Calculated properties

According to r2SCAN, MoBe8Si7As12P4 (P1, No. 1) has a density of 3.88 g/cm³, an energy above competing phases of 78 meV/atom and a cohesive energy of 3.91 eV/atom.
According to r²SCAN+rVV10, Rb2LiTbCl6 (Fm-3m, No. 225) has a density of 3.37 g/cm³ and an energy above competing phases of 10 meV/atom.
At the r2SCAN level, Ra8HfZr7O24 (I4/mmm, No. 139) shows a density of 8.18 g/cm³, an energy above competing phases of 0 meV/atom and a cohesive energy of 6.68 eV/atom.
At the r²SCAN+rVV10 level, TiSe5 (Cmcm, No. 63) shows a density of 5.03 g/cm³, an energy above competing phases of 4 meV/atom, a cohesive energy of 3.72 eV/atom and a states at Fermi level of 0.01 per eV per atom.
At the r²SCAN+rVV10 level, ThTi2O6 (C2/m) shows a density of 6.12 g/cm³, an energy above competing phases of 10 meV/atom and a cohesive energy of 7.36 eV/atom. When it is measured, the density is 6.08 g/cm³ (β, brannerite, single crystal, from lattice constants, X-ray).
At the r2SCAN level, Ca3PbTi4O12 (Pm, No. 6) shows a density of 5.13 g/cm³, an energy above competing phases of 19 meV/atom and a cohesive energy of 6.30 eV/atom.
At the r²SCAN+U level, Zr9VO20 (P1) shows a density of 5.69 g/cm³ and an energy above competing phases of 49 meV/atom.
According to r2SCAN, LaMg4Ir (Pmma) has a density of 5.08 g/cm³, an energy above competing phases of 9 meV/atom, a cohesive energy of 3.32 eV/atom and a states at Fermi level of 0.50 per eV per atom.
According to r2SCAN, Cs3AuSn4 (Pmmn, No. 59) has a density of 5.07 g/cm³, an energy above competing phases of -44 meV/atom and a cohesive energy of 2.74 eV/atom.
According to r2SCAN, V54N (P4/mmm, No. 123) (spin polarisation off) has a density of 6.36 g/cm³, a cohesive energy of 4.73 eV/atom and a states at Fermi level of 1.526 per eV per atom.
According to r2SCAN, Sc6Sb5Te (C2/m, No. 12) has a density of 5.48 g/cm³, an energy above competing phases of -3 meV/atom, a cohesive energy of 4.44 eV/atom and a states at Fermi level of 0.23 per eV per atom.
According to r2SCAN, Ti10Ga3Sb3 (P-62m, No. 189) has a density of 6.23 g/cm³, an energy above competing phases of 48 meV/atom, a cohesive energy of 4.48 eV/atom and a states at Fermi level of 0.61 per eV per atom.
According to r2SCAN, Sr2Rh3Sn (R-3m, No. 166) has a density of 8.10 g/cm³, an energy above competing phases of -5 meV/atom, a cohesive energy of 4.34 eV/atom and a states at Fermi level of 0.55 per eV per atom.
According to r²SCAN+rVV10, Na2Pb2S3 (C2/m, No. 12) has a density of 4.72 g/cm³, an energy above competing phases of 45 meV/atom and a cohesive energy of 3.41 eV/atom.
At the r²SCAN+rVV10 level, Li2CuSn (F-43m, No. 216) shows a density of 5.38 g/cm³, an energy above competing phases of -8 meV/atom, a cohesive energy of 3.04 eV/atom and a states at Fermi level of 0.25 per eV per atom.
According to r2SCAN, Pd5Al (Pnma, No. 62) has a density of 10.58 g/cm³, an energy above competing phases of -24 meV/atom, a cohesive energy of 4.48 eV/atom and a states at Fermi level of 0.55 per eV per atom.
According to r2SCAN, Fe15RuP64 (C2, No. 5) has a density of 4.28 g/cm³, an energy above competing phases of 30 meV/atom and a cohesive energy of 4.00 eV/atom.
At the r²SCAN+rVV10 level, MgSnSb2 (I-42d, No. 122) shows a density of 4.68 g/cm³, an energy above competing phases of 22 meV/atom and a cohesive energy of 2.91 eV/atom.
At the r2SCAN level, cubic niobium monocarbide shows a density of 7.74 g/cm³, an energy above competing phases of 7 meV/atom, a cohesive energy of 7.66 eV/atom and a states at Fermi level of 0.35 per eV per atom. When NbC (Fm-3m) is measured, the density is 7.82 g/cm³ (face-centred cubic) and the cohesive energy is 8.17 eV per atom (cubic, atomization energy from thermochemical data at 298 K).
According to r²SCAN+U+rVV10, Zr5Sn5O14 (P1) has a density of 5.87 g/cm³ and an energy above competing phases of 275 meV/atom.
According to r²SCAN+rVV10, double perovskite Ca2MgTeO6 has a density of 4.71 g/cm³, an energy above competing phases of -33 meV/atom and a cohesive energy of 5.20 eV/atom.
According to r2SCAN, spinel Co2TiO4 (Fd-3m) has a density of 5.14 g/cm³, an energy above competing phases of 50 meV/atom and a cohesive energy of 5.70 eV/atom. When it is measured, the density is 5.1 g/cm³.
According to r2SCAN, Fe2Ni3 (C2/m, No. 12) has a density of 8.65 g/cm³, an energy above competing phases of 41 meV/atom, a cohesive energy of 4.72 eV/atom and a states at Fermi level of 0.66 per eV per atom.
At the r2SCAN level, ZrFeSi (Pnma) (no spin) shows a density of 6.58 g/cm³, a cohesive energy of 5.63 eV/atom and a states at Fermi level of 0.325 per eV per atom.